Computed values

HfTiRh2Sb2 [Pm], 121Sb Mössbauer spectrum by r²SCAN -> average Mössbauer isomer shift (IS) referenced to InSb 2.66 mm/s
BaSb2S4 [Cc], Mössbauer hyperfine parameters of 121Sb by r2SCAN+rVV10 -> average Mössbauer isomer shift (IS) referenced to InSb -5.87 mm/s
Y5ZrSb6 [C2/m], 121Sb Mössbauer spectrum by r2SCAN+rVV10 -> average Mössbauer isomer shift (IS) referenced to InSb 1.50 mm/s
Ti10CoSb5 [I422], Mössbauer hyperfine parameters of 121Sb by r²SCAN -> average Mössbauer isomer shift (IS) referenced to InSb 2.35 mm/s
CaTiSb3 [Pbcm], 121Sb Mössbauer spectrum by r2SCAN+rVV10 -> average Mössbauer isomer shift (IS) referenced to InSb -0.37 mm/s
Sm3Sb5O12 [I-43m], Mössbauer hyperfine parameters of 121Sb by r²SCAN -> average Mössbauer isomer shift (IS) referenced to InSb -2.87 mm/s
Sb2SeS2 [C2/m], Mössbauer hyperfine parameters of 121Sb by r2SCAN+rVV10 -> average Mössbauer isomer shift (IS) referenced to InSb -5.55 mm/s
MgPd4Sb2 [P4/mmm], Mössbauer hyperfine parameters of 121Sb by r²SCAN -> average Mössbauer isomer shift (IS) referenced to InSb 1.86 mm/s
CeNiSb2 [P21/m], Mössbauer hyperfine parameters of 121Sb by r²SCAN -> average Mössbauer isomer shift (IS) referenced to InSb 0.18 mm/s
KSbSeS [C2], Mössbauer hyperfine parameters of 121Sb by r2SCAN+rVV10 -> average Mössbauer isomer shift (IS) referenced to InSb -4.34 mm/s
Ba2PdCu3Sb4 [P-4m2], 121Sb Mössbauer spectrum by r²SCAN -> average Mössbauer isomer shift (IS) referenced to InSb 0.04 mm/s
Ge13Sb13Te32 [P1], Mössbauer hyperfine parameters of 121Sb by r2SCAN+rVV10 -> average Mössbauer isomer shift (IS) referenced to InSb -5.10 mm/s
AgSb3S5 [C2/m], Mössbauer hyperfine parameters of 121Sb by r²SCAN -> average Mössbauer isomer shift (IS) referenced to InSb -7.37 mm/s
La2RhPd4Sb3 [P-4m2], Mössbauer hyperfine parameters of 121Sb by r²SCAN -> average Mössbauer isomer shift (IS) referenced to InSb 1.63 mm/s
Fe3ZnSb8 [P2/m], 121Sb Mössbauer spectrum by r²SCAN -> average Mössbauer isomer shift (IS) referenced to InSb -0.87 mm/s
HfTiIr2Sb2 [Pm], Mössbauer hyperfine parameters of 121Sb by r²SCAN -> average Mössbauer isomer shift (IS) referenced to InSb 2.87 mm/s
Sb11S18 [P1], Mössbauer hyperfine parameters of 121Sb by r2SCAN+rVV10 -> average Mössbauer isomer shift (IS) referenced to InSb -5.09 mm/s
Ca2Ni4SnSb3 [P-4m2], Mössbauer hyperfine parameters of 121Sb by r²SCAN -> average Mössbauer isomer shift (IS) referenced to InSb 1.72 mm/s
Mg3Sb2 [C2/m], Mössbauer hyperfine parameters of 121Sb by r2SCAN+rVV10 -> average Mössbauer isomer shift (IS) referenced to InSb 1.43 mm/s
BaCu2Sb3 [I4/mmm], 121Sb Mössbauer spectrum by r2SCAN+rVV10 -> average Mössbauer isomer shift (IS) referenced to InSb -0.61 mm/s
Ag3Sb3O6(PO4)2 [P21/c], 121Sb Mössbauer spectrum by r²SCAN -> average Mössbauer isomer shift (IS) referenced to InSb 8.72 mm/s
ZrTiIr2Sb2 [Pm], 121Sb Mössbauer spectrum by r²SCAN -> average Mössbauer isomer shift (IS) referenced to InSb 2.74 mm/s
Cd2Sn2Sb3As [C2], 121Sb Mössbauer spectrum by r2SCAN+rVV10 -> average Mössbauer isomer shift (IS) referenced to InSb -0.11 mm/s
Zr2Ir2SbAs [Pm], Mössbauer hyperfine parameters of 121Sb by r²SCAN -> average Mössbauer isomer shift (IS) referenced to InSb 2.67 mm/s
SmNi2Sb2 [P4/nmm], 121Sb Mössbauer spectrum by r²SCAN -> average Mössbauer isomer shift (IS) referenced to InSb 1.36 mm/s
Bi3SbO7 [P-1], 121Sb Mössbauer spectrum by r²SCAN -> average Mössbauer isomer shift (IS) referenced to InSb 8.00 mm/s
Sc6BiSb5 [C2/m], Mössbauer hyperfine parameters of 121Sb by r2SCAN+rVV10 -> average Mössbauer isomer shift (IS) referenced to InSb 1.32 mm/s
Sr2Ni3CuSb4 [P-4m2], Mössbauer hyperfine parameters of 121Sb by r²SCAN -> average Mössbauer isomer shift (IS) referenced to InSb 0.86 mm/s
In3Sb5O12 [I-43m], Mössbauer hyperfine parameters of 121Sb by r²SCAN -> average Mössbauer isomer shift (IS) referenced to InSb -2.72 mm/s
Ca5Sb3F [I4/mcm], Mössbauer hyperfine parameters of 121Sb by r2SCAN+rVV10 -> average Mössbauer isomer shift (IS) referenced to InSb 1.51 mm/s
Sn5Sb4Se [I4/mmm], 121Sb Mössbauer spectrum by r2SCAN+rVV10 -> average Mössbauer isomer shift (IS) referenced to InSb -1.21 mm/s
PdCuSb4 [P21/c], Mössbauer hyperfine parameters of 121Sb by r²SCAN -> average Mössbauer isomer shift (IS) referenced to InSb -1.61 mm/s